Calculated properties

Calculations on a free-standing (100) slab of antipolar orthorhombic (Pbca) HfO2 with 6 cation layers (orientation given for a 10.0 × 5.2 × 5.0 Å bulk cell, each surface carrying 2 adsorbed HCl per 26 Å²) with r2SCAN+rVV10 (remark: not checked against measurements) yield a surface energy (mean of both faces, relative to the crystal and free HCl at 0 K) of -0.2 J/m2, an energy relative to the bulk monoclinic (P21/c) phase and free HCl at 0 K of -28.9 meV per cation, an energy of the crystal that it was cut from relative to the bulk monoclinic (P21/c) phase of 24.0 meV per cation and an energy change from the bare film (per HCl taken up, negative if favorable) of -2.104 eV.